Calculated properties

TiBr4 + CH3OH → Ti(CH3O)Br3 + HBr (gas-phase protonolysis) / PBE0-D3(BJ)//ωB97X-D3(BJ) (remark: the same calculation in ωB97M-V missed its lab check on activation energies) / enthalpic barrier at 298 K from infinitely separated reactants along the singlet reaction path: 15.8 kJ/mol
Cl/Si0.5Ge0.5(100)-(2×1) at a coverage of 1 Cl per dimer atom, recoil ejection of Cl from the surface, outermost Cl atom with 1 Cl-Ge bond to the surface, recoil along the outward surface normal, 1.22 nm² cell, 0 K / r²SCAN (remark: Bader's method divides the host's own bonds unreliably) / mean Bader charge on the bonded Ge neighbors before the kick: 0.40 e
gas-phase dissociative electron attachment e⁻ + AcOEt → CH3CHOC(O)CH3⁻ + H, parent molecule: ethyl acetate / PBE0-D3(BJ)//ωB97X-D3(BJ) (remark: not checked against measurements) / thermochemical reaction threshold ΔE(0 K): 3.69 eV
gaseous SnH2Me, name: dihydrido(methyl)tin / ωB97M-V without VV10//ωB97X-D3(BJ) / permanent electric dipole moment: 0.80 D
Pt2Si [I4/mmm], (213) surface, outer planes as cut: Si/Pt/Pt/Si at depths of 0.0/0.3/1.0/1.3 Å, axes: 4.0 × 4.0 × 6.0 Å / RPBE//rev-vdW-DF2 (remark: not checked against measurements) / specific surface energy (at mid-range chemical potentials): 1.35 J/m2
AlNi [Pm-3m], free-standing (100) slab, 3 nm thick,, atomic layers: 21, termination: Al on both faces / PBEsol on rescaled r2SCAN geometries / density of states at the Fermi level: 0.459 states/(eV atom)
a parallel bilayer of WSe2 sliding from AbA BcB to AbA CaC stacking, under a vertical pressure of 4 GPa, sites lettered from the bottom, anions in capitals / r2SCAN+rVV10 (remark: not checked against measurements) / 2D elastic tensor component C11 of one layer: 132.2 N/m / 2D elastic tensor component C12 of one layer: 25.9 N/m
[WO(OH)(H2O)4]²⁺ dissolved in water, spin-1/2, in a distorted octahedral environment / B3LYP-D4/C-PCM with no outer waters / harmonic wavenumber of the highest-frequency mode: 3797 1/cm
amorphous In-Ga-Zn oxide (In:Ga:Zn = 2:1:3), O atom (bonded to 2 In and 2 Zn; 3.39 Å from the defect) at an O vacancy (charge 0; the missing O was bonded to 1 In, 2 Ga and 1 Zn; nearest metals Ga at 1.5 Å, In at 1.9 Å, Zn at 2.0 Å, Ga at 2.4 Å and In at 3.2 Å) / r²SCAN (remark: not checked against measurements; a learned potential made the glass; with the core hole its sign may differ) / initial-state O 1s core-level binding energy shift relative to the O average in the defect-free film: 0.05 eV / initial-state contribution to the O 1s binding energy shift, referenced to the same atom with no defect present: -0.02 eV
an O vacancy with added NH near the interface of amorphous HfO2 on amorphous InGa3Zn2O8, 0.7 Å into the amorphous InGa3Zn2O8 from interface 1 / HSE06 (remark: one site in one model; includes a wider rearrangement of the stack; the passivant doesn't stay bonded at the defect; not checked against measurements) / energy released on binding a free NH radical (positive if bound), charge +1 throughout: 3.34 eV
gaseous InCl3(OMe2), name: trichloro(dimethyl ether)indium / binary-encounter-Bethe (BEB) theory on Hartree-Fock orbitals with an ωB97M-V threshold (remark: not checked against measurements) / peak value of the total electron ionisation cross-section Q_ion: 19.5 Å² / electron energy at the peak of the ionisation cross section: 76 eV
In-Ga-Zn oxide (amorphous, 2:1:1 metal atomic ratio), O atom (bonded to 3 In; 3.11 Å from the defect) at an O vacancy holding one H (charge -1; as H on metal; the missing O was bonded to 3 In and 1 Ga; nearest metals In at 1.8 Å, In at 2.4 Å, Ga at 2.6 Å, In at 3.5 Å and In at 3.6 Å) / r²SCAN (remark: such values missed their lab check; a learned potential made the glass; it may ionize in a larger cell; metals trap two of the electrons, and in HSE06 such forms are almost never as stable as charge +1; includes a lasting rearrangement of the glass) / ¹⁷O quadrupole coupling C_Q (eQV_zz/h): 4.62 MHz / electric-field-gradient (EFG) asymmetry η: 0.64
amorphous In-Ga-Zn oxide (In:Ga:Zn = 3:1:1), In atom (bonded to 4 O and 1 H; to 5 O without the defect; 2.04 Å from the defect) at an O vacancy holding one H (charge +1; as H on metal; the missing O was bonded to 2 In and 1 Zn; nearest metals In at 1.9 Å, In at 2.2 Å, Zn at 3.0 Å, Ga at 3.2 Å and In at 3.7 Å) / LAK on r2SCAN geometries (remark: such values missed their lab check, which had only other elements; a learned potential made the glass; includes a lasting rearrangement of the glass) / quadrupole coupling constant C_Q of ¹¹⁵In: 224 MHz
bond scission of adsorbed SiH(CH3)2 that gives Si(CH3)2* and H* on molybdenum (110) / rev-vdW-DF2 (remark: not checked against measurements) / ΔE_rxn (species adsorbed separately): -0.13 eV
amorphous Ga-Zn oxide (Ga:Zn = 1:5), O atom (neighbours Zn at 1.96 Å (which has 3 O), Zn at 2.01 Å (3 O), Zn at 2.03 Å (4 O), Zn at 2.20 Å (4 O); 2.89 Å from the defect) at an O vacancy (charge +1; the missing O was bonded to 4 Zn; nearest metals Zn at 1.6 Å, Zn at 2.1 Å, Zn at 2.7 Å, Zn at 2.7 Å and Ga at 3.2 Å) / LAK on r2SCAN geometries (remark: a learned potential made the glass; this form is never the stable one in HSE06) / local s spin magnetization inside the PAW sphere: 0.007 electrons / p contribution to the atom's net spin in its projector augmented-wave (PAW) sphere: 0.053 electrons
a-InGaZnO4 with OH coverage of 6.9 nm⁻², surface O atom (bonded to H and Ga, and to Zr of the adsorbate; 0.7 Å below the adsorbate-free surface's top heavy atom) beside intact adsorbed ZrCl4, areal coverage of 0.86 per square nanometer / r2SCAN on r2SCAN+rVV10 geometries (remark: one small patch, and a learned potential made the glass; the surface is metastable, as it has a lower form; a bond of the surface opens) / initial-state Bader charge of O (no core hole): -1.33 e / Bader charge of O with the core hole (hole charge included): -0.90 e
8-cation-layer free-standing (100) slab of NaCl-type MgO (Fm-3m), under -2% biaxial strain, clean surfaces / r2SCAN+rVV10 (remark: not checked against measurements) / specific surface energy (mean of both faces, relative to the equally strained crystal): 1.19 J/m2 / energy relative to the bulk rock salt (Fm-3m) phase without strain: 175.1 meV per cation / energy of the equally strained crystal that it was cut from relative to the bulk rock salt (Fm-3m) phase without strain: 18.3 meV per cation / absolute value of the vacuum-level discontinuity across the film: 0.00 eV
MFM capacitor at 0 V (ferroelectric: tetragonal P4mm PbZr0.5Ti0.5O3 (001), both electrodes: Pt (001)), 17 cation planes thick, ending in (Zr,Ti)O2, ordered alloy, fcc Pt strained to fit the film, abrupt single-domain model, planes counted from the interface that the polarization points away from / r2SCAN+rVV10 (remark: not checked against measurements) / average Bader charge of the cations in cation plane 13: 2.46 e / average Bader charge of the cations in cation plane 14: 1.40 e / average Bader charge of the cations in cation plane 15: 2.45 e / average Bader charge of the cations in cation plane 16: 1.40 e / average Bader charge of the cations in cation plane 17: 2.31 e
Pt2CaGe2 [P4/nmm], r2SCAN-relaxed structure / r2SCAN + SOC + Boltzmann transport with a constant mean free path (remark: not checked against measurements) / transverse orbital magnetoresistance Δρ/ρ at Bλ = 100 T nm (averaged over three axes): 2.9 % / transverse orbital magnetoresistance Δρ/ρ at Bλ = 1000 T nm (averaged over three axes): 76 % / longitudinal orbital magnetoresistance Δρ/ρ at Bℓ = 100 T nm, averaged over three axes: 0.95 % / longitudinal orbital magnetoresistance Δρ/ρ at Bℓ = 1000 T nm, averaged over three axes: 20 %
an O vacancy near the interface of amorphous SiO2 on amorphous InGaZnO4 (model 2), 2.1 Å into the amorphous InGaZnO4 from interface 2, at a site bonded to 1 Ga + 2 In + 1 Zn / HSE06 (remark: one site in one model; a charge may be bound only by the small cell; this method missed its lab check) / a_iso (115In, atom with the most spin, q = +1): 1441.2 MHz
one N atom replacing one O atom in amorphous In-Ga-Zn oxide (In:Ga:Zn atomic ratio 10:1:1), on the site of a host O formerly bound to In (2.09 Å), In (2.15 Å), In (2.26 Å) and In (2.42 Å) / HSE06 (remark: a learned potential made the glass; not checked against measurements, and a related check on crystals missed; one site in one model) / energy of reaction of ½N2 with the oxygen vacancy of charge 0 to give a filled site of charge -1 (Fermi level at the bottom of the conduction band, negative if energetically favourable): 0.94 eV / energy of reaction of ½N2 with the oxygen vacancy of charge +2 to give a filled site of charge -1 (Fermi level at the bottom of the conduction band, negative if energetically favourable): 1.15 eV
one Nb atom on a free-standing 1H-MoSe2 monolayer with an Se tetravacancy, two adjacent sites vacant in both the top and bottom faces / r2SCAN+rVV10 (remark: this method missed its lab check) / Eb at the lowest-energy site, relative to the free atom (positive = bound): 6.52 eV / transition-state energy relative to the isolated atom, for passage through the sheet: -5.66 eV / energy at the most stable site relative to bulk Nb: 0.24 eV / energy change on moving one Nb atom from the bulk to the transition state for crossing the sheet: 1.10 eV / energy of the lowest-energy site referenced to the adatom on the pristine sheet: -4.33 eV / energy of the penetration transition state referenced to the adatom on the pristine sheet: -3.47 eV
β-Si3N4 [P63/m], O on N's site, 2c (on the threefold axis) N site, charge +1, no free-carrier scattering, 1e20 defects/cm³, 300 K, relaxation-time approximation / r2SCAN + T-matrix and Boltzmann transport (remark: this method missed its lab check on dopants that give free carriers; the defect's scattering is probably a little low; this method makes the pure crystal's conductivity far too high) / ν at 50% cumulative κL: 4.7 THz / phonon MFP Λ at κ_cum/κL = 50%: 290 nm
alpha-quartz SiO2, point defect Vac_{Si}, spin state with total moment 0 μB for defect charge -2 and 1 μB for defect charge -3 / r²SCAN (remark: a lower electronic state was found; an unsure charge correction; one vibration describes it poorly; from an extrapolated curve; such values missed their lab check) / S (q = -3, from the q = -2 geometry): 210